We ran HSE06 on Y2Cu3Si (R-3m) and found that its computed energy band gap is 0.00 eV.
We ran r²SCAN on Ga2B6N5P3 (P3m1) and found that its theoretical density is 4.005 g cm⁻³, its mean nearest-neighbor separation is 1.717 Å, its a is 2.975 Å, its lattice parameter c is 19.87 Å and its average Ga-site bond length (first coordination sphere) is 1.885 Å.
When Cu2AlGaSTe3 (No. 1) is calculated with PET-MAD-S 1.6 (machine-learned potential), the incompressibility is 58 GPa.
When SrCdBiF (No. 129) (under uniaxial strain of +2% in the [110] direction) is calculated with PBEsol, the lowest zone-centre optic mode frequency (negative when imaginary) is 34.52 1/cm.
We ran r²SCAN on LaPtTe (P-6m2) and found that its E_form is -1.29 eV atom⁻¹.
We ran r²SCAN on LaEr2Ga (P4/mmm) (remark: doubtful) and found that its DOS within ~0.2 eV of EF is 1.803 states/eV per atom.
We ran HSE06 on ScAlN2 (R3m) and found that its computed smallest direct gap is 3.935 eV.
We ran PBEsol on Zr4AlAsN2 (No. 187) and found that its lowest zone-centre optic mode frequency (negative when imaginary) is 92.95 1/cm, its e-ph resistivity at 300 K (I ∥ ab) is 36.36 μΩ cm, its phonon-induced electrical resistivity in the c direction at 300 K is 48.73 μΩ cm, its λe-ph is 0.338 and its electron MFP at 300 K is 7.209 nm.
When CsKNaSb (No. 164) (under uniaxial strain of -1.5% in the [11-20] direction) is calculated with PET-OMat-S (machine-learned potential), the volume is 43.3 Å³/atom.
We ran PBEsol on Cd2OS (No. 156) (external pressure of 1 GPa) (remark: without LO-TO splitting) and found that its maximum zone-center phonon frequency (no LO-TO splitting) is 418 1/cm.
When YTiGe (P4/nmm) is calculated with WC (remark: doubtful: it includes the strain energy of another functional's geometry), the E_form is -0.76 eV atom⁻¹.
When In2SbSe (No. 123) is calculated with PET-OMAD-S (machine-learned potential), the C44 is 18.49 GPa, the Poisson's ratio (Voigt–Reuss–Hill average) is 0.302, the longitudinal wave velocity of the polycrystalline aggregate is 3.569 km/s, the vt (polycrystal) is 1.901 km/s and the elastic-constant Debye temperature TD is 214.1 K.